First-principles data

## Sn3CdCs2Se8 (P212121), Cd on the Cs site (Cd_Cs), 4a position with (x, y, z) = (0.24, 0.18, 0.16)
r2SCAN+rVV10 with HSE06 band edges results
number of unpaired spins in charge state +1: 0.00
number of unpaired spins in charge state 0: 1
number of unpaired spins in charge state -1: 0.00

## 3C-SiC, migration of the N interstitial, charge state +1, unpaired electrons: 2
DFT (r2SCAN) results
remark: If the spin changes on the way, to 0 unpaired electrons, the barrier in r2SCAN could be as low as 1.42 eV; If the spin changes on the way, to 0 unpaired electrons, the barrier in HSE06 could be as low as 1.19 eV; this method missed its lab check
E_mig for diffusion in three dimensions: 2.69 eV

## HfIr3 (Pm-3m), (111) surface, ending in HfIr3 over HfIr3
DFT (r2SCAN) results
perpendicular relaxation of the outermost iridium atoms away from the slab's central plane: -0.08 angstrom
perpendicular relaxation of the outermost hafnium atoms away from the slab's central plane: -0.03 angstrom

## chalcopyrite GaAgSe2, H interstitial defect (H_i)
DD-RSH-CAM results
(+/-) charge transition level above the VBM: 1.66 eV
(+/-) charge transition level below the CBM: 0.20 eV

## BaGeSiS4 (P21/m), missing S atom (v_S), 4f site at (0.29, 0.5, 0.59)
r2SCAN+rVV10 with HSE06 band edges results
remark: further charges may be stable
emission bandwidth at 300 K for hole capture by a center of charge -1: 0.54 eV

## beta-Ga2O3, Ga-site Ge complexed with Ga-site Mg (Ge_Ga–Mg_Ga)
hybrid DFT (HSE06) results
total magnetization for charge state q = +1: 1 μB
total magnetization for charge state q = 0: 0 μB

## CsNH2SO3(100) surface (P21/c), H-terminated, with O beneath, from the bulk band edges
DFT (r2SCAN) results
valence band maximum below the vacuum level: 6.23 eV

## Rb2Ag(SCN)3 (P21/c), (110) surface, ending in half a plane of Ag over Ag
DFT (r2SCAN) results
scalar surface stress ½ Tr f (positive if tensile): 0.1 N/m

## AlZnAsS(11-20) surface (R3m), AlZnAsS-terminated, with AlZnAsS beneath
DFT (r2SCAN) results
specific surface energy: 0.65 J/m2

## NH4CsF2 (Pnma), S on N's site
hybrid DFT (HSE06) results
(+/-) charge transition level above the VBM: 5.02 eV
(+/-) charge transition level below the CBM: 2.70 eV

## Zn3Au2Rh(001) surface (P4/mmm), terminated by half a plane of Zn, with Au, Zn and Rh beneath
DFT (r2SCAN) results
scalar surface stress ½ Tr f (positive if tensile): 0.0 N/m

## ThCr2Si2-type Co2PrP2
DFT (r2SCAN) results
first-neighbor distance r(Co–P): 2.21 angstrom
first-neighbor distance r(Pr–P): 3.11 angstrom